First-principles data

According to DFT-PBE, Li<sub>2</sub>TaOsO<sub>6</sub> [R3, No. 146] ((0001) biaxial strain, ε = +1.2%) has a magnetic moment per atom of 0.27 Bohr magnetons per atom.
At the DFT-PBEsol level, ThTc2Si2 [I4/mmm] (+1.6% biaxial strain in the (001) plane) shows a mean density of states in a window of roughly ±0.2 eV centred on E<sub>F</sub> of 0.914 states/eV per atom and an average of the two in-plane principal stresses (tension taken as positive) of 1.369 GPa.